Calculated properties

Within r2SCAN+rVV10, Hf2(CN2)N2 (space group C2/m) is found to have a mass per unit volume of 6.92 g/cm³, an E$_{compound}$ − E$_{competing}$ phases of -18 meV/atom and an E$_{coh}$ of 7.08 eV/atom.